Calculated properties

tetragonal TiTaNiAl₅ (P4/mmm) by DFT-PBEsol → density of states within about 0.2 eV of the Fermi energy 0.737 states/eV per atom, near-EF spin polarization 24.43 %, G_Hill 76.68 GPa, E_VRH 192.8 GPa, stiffness matrix element C11 201.7 GPa, stiffness matrix element C12 129.7 GPa
tetragonal TaZnAl₂ (I4/mmm) by DFT-PBEsol → lowest ω_opt(Γ) (< 0 if imaginary) 92.96 cm⁻¹
Ca2IrZnC (P4/mmm), at 10 GPa by DFT-HSE06 → density of states within about 0.2 eV of the Fermi energy 0.321 states/eV per atom
rhombohedral MnRuRhGa (R3m), under an applied pressure of 3 GPa by DFT-PBEsol → net spin moment 0.00 μ_B/atom